Calculated properties

Within DFT (r2SCAN), Bi$_2$NiPd$_8$Pt [C2/m, No. 12] (3 GPa) (remark: without LO-TO splitting) is found to have a highest phonon wavenumber at q = 0 (without LO–TO splitting) of 203 cm^-1.
AlGaP$_2$ [R$\bar{3}$m, No. 166] (biaxially strained by +3% in the (0001) plane) was studied in PET-OMAD-S (machine-learned potential) (remark: without LO-TO splitting), where its highest phonon wavenumber at q = 0 (without LO–TO splitting) equals 439 cm^-1.
Cu2PbS2Se [Imm2] was studied in DFT (PBEsol) (remark: without LO-TO splitting), where its highest phonon wavenumber at q = 0 (without LO–TO splitting) equals 298 cm^-1.
Within MACE-MPA-0 (machine-learned potential), GaMnV [I4mm, No. 107] (lattice fixed to that of VMnAl) (remark: without LO-TO splitting) is found to have a highest phonon wavenumber at q = 0 (without LO–TO splitting) of 270 cm^-1.
Sr2IrCuC [P4/mmm] was studied in MACE-MPA-0 (machine-learned potential) (remark: without LO-TO splitting), where its highest phonon wavenumber at q = 0 (without LO–TO splitting) equals 656 cm^-1.
As$_2$BaNa$_4$ [R$\bar{3}$m, No. 166] was studied in PET-MAD-S 1.6 (machine-learned potential) (remark: without LO-TO splitting), where its highest phonon wavenumber at q = 0 (without LO–TO splitting) equals 219 cm^-1.
Within DFT (PBEsol), Ba$_2$BrClH$_2$O$_2$ [P3m1, No. 156] (lattice fixed to that of Sr$_2$H$_2$O$_2$ClBr) (remark: without LO-TO splitting) is found to have a highest phonon wavenumber at q = 0 (without LO–TO splitting) of 3650 cm^-1.
Al$_5$MoTi$_2$ [Pmm2, No. 25] was studied in hybrid DFT (HSE06) (remark: without LO-TO splitting), where its highest phonon wavenumber at q = 0 (without LO–TO splitting) equals 371 cm^-1.
Within DFT (PBEsol), Co$_5$Cr [Cmmm, No. 65] (remark: doubtful; without LO-TO splitting) is found to have a highest phonon wavenumber at q = 0 (without LO–TO splitting) of 271 cm^-1.
Within Stillinger-Weber (force field), Cd$_2$HgSTe$_2$ [I$\bar{4}$m2, No. 119] (remark: without LO-TO splitting) is found to have a highest phonon wavenumber at q = 0 (without LO–TO splitting) of 359 cm^-1.
Within PET-OMat-S (machine-learned potential), IrCuGaAl [Cmme] (remark: without LO-TO splitting) is found to have a highest phonon wavenumber at q = 0 (without LO–TO splitting) of 300 cm^-1.
GaLa$_3$Pb$_2$ [P$\bar{3}$m1, No. 164] was studied in DFT (PBEsol) (remark: without LO-TO splitting), where its highest phonon wavenumber at q = 0 (without LO–TO splitting) equals 116 cm^-1.